DFT results

SevenNet-l3i5 (machine-learned potential) gives yttrium(III) fluoride(0001) (P-3c1, No. 165) (6.9 Å slab) a surface energy of 0.5 J/m².

WC predicts that Sc4Ru3Ga(10-10) (R-3m, No. 166) (5.2 Å slab) (remark: doubtful: it includes the strain energy of another functional's geometry) has a surface energy of 2.1 J/m².

DFT (r2SCAN) gives the (010) surface of Cd2SnO4 (Pbam) (9.9 Å film) a surface energy of 1.1 J/m².

DFT (r2SCAN) gives tricopper germanide(100) (I4/mmm, No. 139) (3.7 Å slab) a surface energy of 1.3 J/m².